Calculated properties

When the reaction Ta((CH3)3CN)* → Ta(CH3C(CH2)(CH3)N)* + H* on Si-terminated TaSi2(10-12) is calculated with harmonic transition-state theory on rev-vdW-DF2 (remark: this method missed its lab check on barriers; the barrier may be too low, as DFT didn't follow the whole path), the log10 of the forward rate coefficient in s⁻¹ at 200 °C is 4.2, the log10 of the forward rate coefficient in s⁻¹ at 300 °C is 5.8, the log10 of the forward rate coefficient in s⁻¹ at 400 °C is 6.9 and the log10 of the reverse rate constant in s⁻¹ at 300 °C, per site at unit coverages is 4.3.

When the reaction Al(CH3)Br2* → Al(CH3)Br* + Br* on Al/Sc-terminated Al3Sc(111) is calculated with harmonic transition-state theory on rev-vdW-DF2 (remark: this method missed its lab check on barriers), the log10 of the forward rate coefficient in s⁻¹ at 200 °C is 11.2, the log10 of the forward rate coefficient in s⁻¹ at 300 °C is 11.4, the log10 of the forward rate coefficient in s⁻¹ at 400 °C is 11.5, the log10 of the reverse rate constant in s⁻¹ at 300 °C, per site at unit coverages is 9.5 and the log₁₀ of the surface reaction probability per collision from the gas phase at 300 °C is 0.0.

When the reaction SiH3CH2CHCH2* → CH2CHCH2* + SiH3* on Ni-terminated δ-Ni2Si(100) (axes b < a < c) is calculated with harmonic transition-state theory on RPBE//rev-vdW-DF2 (remark: the barrier may be too low, as DFT didn't follow the whole path; it probably has a faster way to split), the log10 of the forward rate coefficient in s⁻¹ at 200 °C is -0.7, the log10 of the forward rate coefficient in s⁻¹ at 300 °C is 1.7, the log10 of the forward rate coefficient in s⁻¹ at 400 °C is 3.5, the log10 of the reverse rate constant in s⁻¹ at 300 °C, per site at unit coverages is 0.2 and the log₁₀ of the surface reaction probability per collision from the gas phase at 300 °C is -3.4.

When the reaction C2H6* → 2 CH3* on Rh(211) is calculated with harmonic transition-state theory on rev-vdW-DF2 (remark: this method missed its lab check on barriers), the log10 of the forward rate coefficient in s⁻¹ at 200 °C is -2.1, the log10 of the forward rate coefficient in s⁻¹ at 300 °C is 0.4, the log10 of the forward rate coefficient in s⁻¹ at 400 °C is 2.2, the log10 of the reverse rate constant in s⁻¹ at 300 °C, per site at unit coverages is -2.4 and the log₁₀ of the surface reaction probability per collision from the gas phase at 300 °C is -10.8.

When the reaction MoO2Cl* → MoOCl* + O* on Mo(321) is calculated with harmonic transition-state theory on optB88-vdW//rev-vdW-DF2 (remark: the same calculation in rev-vdW-DF2 missed its lab check on barriers), the log10 of the forward rate coefficient in s⁻¹ at 200 °C is 7.8, the log10 of the forward rate coefficient in s⁻¹ at 300 °C is 8.6, the log10 of the forward rate coefficient in s⁻¹ at 400 °C is 9.2 and the log10 of the reverse rate constant in s⁻¹ at 300 °C, per site at unit coverages is 5.1.

When the reaction Ru(cod)* + O* → Ru(cyclo[CCH2CH2CHCHCH2CH2CH])* + OH* on Ru(0001) (cod: 1,5-cyclooctadiene) is calculated with harmonic transition-state theory on r²SCAN+rVV10//rev-vdW-DF2 (remark: the same calculation in rev-vdW-DF2 missed its lab check on barriers), the log10 k<sub>fwd</sub> (s⁻¹ per site, unit coverages) at 200 °C is 0.4, the log10 k<sub>fwd</sub> (s⁻¹ per site, unit coverages) at 300 °C is 2.6, the log10 k<sub>fwd</sub> (s⁻¹ per site, unit coverages) at 400 °C is 4.1 and the log10 of the reverse rate constant in s⁻¹ at 300 °C, per site at unit coverages is 4.5.

We ran harmonic transition-state theory on RPBE//rev-vdW-DF2 on the surface reaction MoO(NH<sub>3</sub>)Cl<sub>4</sub>(ads) → MoOCl<sub>4</sub>(ads) + NH<sub>3</sub>(ads) on Mo/N-terminated β-Mo<sub>2</sub>N(001) (remark: only an estimate, as no saddle converged; further bonds break past the saddle) and found that its log10 of the forward rate coefficient in s⁻¹ at 200 °C is 12.1, its log10 of the forward rate coefficient in s⁻¹ at 300 °C is 12.6 and its log10 of the forward rate coefficient in s⁻¹ at 400 °C is 13.0.

When CHCHCHCHCH(ads) → CHCHCHCHC(ads) + H(ads) on the Ir(111) surface is calculated with harmonic transition-state theory on optB88-vdW//rev-vdW-DF2 (remark: the same calculation in rev-vdW-DF2 missed its lab check on barriers), the log10 of the forward rate coefficient in s⁻¹ at 200 °C is 9.5, the log10 of the forward rate coefficient in s⁻¹ at 300 °C is 10.2, the log10 of the forward rate coefficient in s⁻¹ at 400 °C is 10.6 and the log10 of the reverse rate constant in s⁻¹ at 300 °C, per site at unit coverages is 7.3.

When the reaction AlH(EtCp)* → Al(EtCp)* + H* on Al-terminated RuAl(100) is calculated with harmonic transition-state theory on rev-vdW-DF2 (remark: this method missed its lab check on barriers), the log10 of the forward rate coefficient in s⁻¹ at 200 °C is 6.6, the log10 of the forward rate coefficient in s⁻¹ at 300 °C is 7.8, the log10 of the forward rate coefficient in s⁻¹ at 400 °C is 8.7 and the log10 of the reverse rate constant in s⁻¹ at 300 °C, per site at unit coverages is 13.1.

We ran harmonic transition-state theory on optB88-vdW//rev-vdW-DF2 on Cl* + Si<sub>3</sub>H<sub>8</sub>* → HCl* + SiH<sub>3</sub>SiH<sub>2</sub>SiH<sub>2</sub>* on Ru/Si-terminated CsCl-type RuSi(110) (remark: the same calculation in rev-vdW-DF2 missed its lab check on barriers; an adsorbate has partly split) and found that its log10 k<sub>fwd</sub> (s⁻¹ per site, unit coverages) at 200 °C is 0.4, its log10 k<sub>fwd</sub> (s⁻¹ per site, unit coverages) at 300 °C is 2.4, its log10 k<sub>fwd</sub> (s⁻¹ per site, unit coverages) at 400 °C is 3.9 and its log10 of the reverse rate constant in s⁻¹ at 300 °C, per site at unit coverages is 9.0.

When the surface step CHCHO* + O* → CHCO* + OH* on the (110) face of tungsten is calculated with harmonic transition-state theory on RPBE//rev-vdW-DF2, the log10 k<sub>fwd</sub> (s⁻¹ per site, unit coverages) at 200 °C is -8.4, the log10 k<sub>fwd</sub> (s⁻¹ per site, unit coverages) at 300 °C is -4.7, the log10 k<sub>fwd</sub> (s⁻¹ per site, unit coverages) at 400 °C is -2.0 and the log10 of the reverse rate constant in s⁻¹ at 300 °C, per site at unit coverages is 0.2.

We ran harmonic transition-state theory on r²SCAN+rVV10//rev-vdW-DF2 on amidine formation on Ni(111) via Me-amd(ad) + N<sub>2</sub>H<sub>4</sub>(ad) → HMe-amd(ad) + NH<sub>2</sub>NH(ad) (HMe-amd: N,N'-dimethylacetamidine, Me-amd: N,N'-dimethylacetamidinate) (remark: the same calculation in rev-vdW-DF2 missed its lab check on barriers) and found that its log10 k<sub>fwd</sub> (s⁻¹ per site, unit coverages) at 200 °C is 5.6, its log10 k<sub>fwd</sub> (s⁻¹ per site, unit coverages) at 300 °C is 6.5, its log10 k<sub>fwd</sub> (s⁻¹ per site, unit coverages) at 400 °C is 7.2 and its log10 of the reverse rate constant in s⁻¹ at 300 °C, per site at unit coverages is 6.7.